| Crystal | Symmetry | Case | Theory | Remark | Result |
|---|---|---|---|---|---|
| a-SiO2/a-HfO2 interface with EuO_x interlayer | - | - | r2SCAN | a learned potential made the glass | ΔV_th -0.406 V; thickness gain 2.74 Å; energy per cation relative to the crystalline oxide -0.156 eV |
| Sc4C2S | Cmcm, orthorhombic | - | r2SCAN | - | G 81 GPa; tensile modulus 199 GPa |
| B2 TiBe | - | - | r2SCAN | - | work of adhesion W_ad on Cu(001) (r2SCAN) 3.38 J m⁻² |
| Fm-3m PtIn2(111) on F-43m AlSb(111)B, fit 2 | - | - | r2SCAN+rVV10 | this method failed a lab check: work of separation | work of separation W_sep 1.26 J m⁻² |
| InAs/In0.75Al0.25As0.5625Sb0.4375 on InAs(001) | - | - | HSE06 + spin-orbit coupling | - | band offset CBM(In0.75Al0.25As0.5625Sb0.4375) − CBM(InAs) 0.523 eV; band offset VBM(InAs) − VBM(In0.75Al0.25As0.5625Sb0.4375) -0.290 eV; calculated E_g(InAs) 0.300 eV; calculated E_g(In0.75Al0.25As0.5625Sb0.4375) 0.533 eV |
| P4/nmm ThOSe(001) on P63/mmc MoSe2(0001) | - | - | r2SCAN+rVV10 | - | work of separation W_sep 0.302 J m⁻²; shortest film–substrate distance 3.65 Å; interface dipole 0.0151 eV |
| P63/mmc Re(10-10) on R-3m Sr2NBr(10-14) | - | - | r2SCAN+rVV10 | this method failed a lab check: work of separation | work of separation W_sep 2.18 J m⁻² |
| Ir(111) on CaWO4(001) (scheelite structure) | - | - | r2SCAN+rVV10 with HSE06 band edges | - | electron Schottky barrier 1.66 eV |
| P63/mmc CuScO2(10-10) on R-3m CuRhO2(01-12) | - | - | r2SCAN+rVV10 with HSE06 band edges | - | band offset VBM(CuScO2) − VBM(CuRhO2) 0.382 eV; band offset CBM(CuScO2) − CBM(CuRhO2) 1.74 eV |
| Ba2Bi2O5(100)/AlGaN2(110) [wurtzite (10-10)] junction | - | - | r2SCAN+rVV10 with HSE06 band edges | - | band offset VBM(Ba2Bi2O5) − VBM(AlGaN2) 0.169 eV; band offset CBM(Ba2Bi2O5) − CBM(AlGaN2) -1.49 eV |
| Cccm SrGa2Te4(010) on R-3m Ba2NF(01-12), fit 2 | - | - | r2SCAN+rVV10 with HSE06 band edges | - | band offset VBM(SrGa2Te4) − VBM(Ba2NF) -0.527 eV; band offset CBM(SrGa2Te4) − CBM(Ba2NF) -1.52 eV |
| Ta(110) on top of Sr2TiO4(001) | - | - | r2SCAN+rVV10 | - | shortest film–substrate distance 2.00 Å; interface dipole 3.71 eV |
| ε-GaSe(0001) on top of ScPO4(100) | - | - | r2SCAN+rVV10 | - | work of separation W_sep 0.261 J m⁻²; shortest film–substrate distance 3.18 Å; interface dipole -0.0321 eV |
| InSe on MgPSe3 | - | - | r2SCAN+rVV10 with HSE06 band edges | this method failed a lab check: barrier for holes | band offset VBM(MgPSe3) − VBM(InSe) -0.145 eV |
| AlF3(0001) on top of ilmenite-type CaSnO3(0001) | - | - | r2SCAN+rVV10 | - | work of separation W_sep 0.308 J m⁻²; shortest film–substrate distance 2.39 Å; interface dipole 0.609 eV |
| CuAlS2(110)/cubic C(110) junction, coincidence cell 2 | - | - | r2SCAN+rVV10 with HSE06 band edges | - | band offset VBM(CuAlS2) − VBM(C) 0.0420 eV; band offset CBM(CuAlS2) − CBM(C) -2.13 eV |
| Si1−xGex (x = 0.15625)/Si1−xGex (x = 0.90625) grown on Si(001) | - | - | HSE06 + spin-orbit coupling | - | band offset CBM(Si0.09375Ge0.90625) − CBM(Si0.84375Ge0.15625) 0.300 eV; band offset VBM(Si0.84375Ge0.15625) − VBM(Si0.09375Ge0.90625) -0.788 eV; calculated E_g(Si0.84375Ge0.15625) 1.00 eV; calculated E_g(Si0.09375Ge0.90625) 0.513 eV |
| MoSi2/InGaP2(110) metal-semiconductor junction | - | - | r2SCAN with HSE06 band edges | this method failed a lab check: a barrier's change between two contacts on one III–V crystal; this method failed a lab check: a barrier's change between two nitrides or other such compounds on Si or Ge | electron Schottky barrier 0.594 eV; hole Schottky barrier 1.14 eV |
| Fm-3m LaBi(100) on P-4m2 AlGaAs2(112) [zincblende (110)] | - | - | r2SCAN+rVV10 | this method failed a lab check: work of separation | work of separation W_sep 0.673 J m⁻² |
| Hf5Te4(100)/MgGeP2(100) Schottky contact | - | - | r2SCAN+rVV10 with HSE06 band edges | this method failed a lab check: a barrier's change between two metals on one substrate | electron Schottky barrier 0.963 eV; hole Schottky barrier 1.12 eV |
| PdHg(101) on top of Cu(111), coincidence cell 3 | - | - | r2SCAN+rVV10 | - | work of separation W_sep 2.60 J m⁻²; shortest film–substrate distance 2.47 Å; work function of PdHg minus that of Cu -0.327 eV |
| Y3Al5O12(110)/InGaAs2(112) [zincblende (110)] junction | - | - | r2SCAN+rVV10 with HSE06 band edges | - | band offset VBM(Y3Al5O12) − VBM(InGaAs2) -3.33 eV; band offset CBM(Y3Al5O12) − CBM(InGaAs2) 2.36 eV |
| MoSi2(001) on top of GeF2(011) | - | - | r2SCAN+rVV10 | - | shortest film–substrate distance 1.61 Å; interface dipole -0.614 eV |
| HfCuSiAs | P4/nmm | (112) surface | r2SCAN | - | WF 4.45 eV |
| LaTe(100) on top of Ru(0001) | - | - | r2SCAN+rVV10 | - | work of separation W_sep 2.38 J m⁻²; shortest film–substrate distance 2.74 Å; work function of LaTe minus that of Ru -2.31 eV |
| NdMg2(100) on top of HfN(100) | - | - | r2SCAN+rVV10 | - | work of separation W_sep 2.06 J m⁻²; shortest film–substrate distance 2.28 Å; work function of NdMg2 minus that of HfN 0.936 eV |
| HfSi(110) on top of LiRhO2(0001) | - | - | r2SCAN+rVV10 | this method failed a lab check: work of separation | work of separation W_sep 1.06 J m⁻² |
| P21/c Sr2B2O5(001) on Fm-3m CdF2(110) | - | - | r2SCAN+rVV10 with HSE06 band edges | - | band offset VBM(Sr2B2O5) − VBM(CdF2) 2.11 eV; band offset CBM(Sr2B2O5) − CBM(CdF2) 3.06 eV |
| Cu2ZnGeS4(001)/4H SiC(11-20) junction | - | - | r2SCAN+rVV10 with HSE06 band edges | - | band offset VBM(Cu2ZnGeS4) − VBM(SiC) 0.206 eV; band offset CBM(Cu2ZnGeS4) − CBM(SiC) -1.27 eV |
| monolayer SnS2 on Au(110) | - | - | r2SCAN+rVV10 | - | work per unit area to rigidly separate the interface 0.855 J m⁻²; out-of-plane spacing between the 2D layer and the electrode 2.25 Å; WF of the contact 5.04 eV; VL shift on addition of the two-dimensional layer 0.0772 eV |
| HgCdTe2(001) [zincblende (100)] on top of CdTe(100) | - | - | r2SCAN+rVV10 | - | work of separation W_sep 0.677 J m⁻²; shortest film–substrate distance 2.82 Å; interface dipole -0.0560 eV |
| TiAl3(112) on top of La2Hf2O7(110) | - | - | r2SCAN+rVV10 | - | shortest film–substrate distance 1.81 Å; interface dipole 1.41 eV |